First-principles data

crystal  space group  system  method  formation enthalpy [eV]
ordered Sn0.25Si0.25Ge0.5  I-42d  neutral Si-site vacancy, referenced to the elemental phases, 32 atoms per supercell, biaxial ε∥ = -3% in (001)  GGA-PBEsol  1.5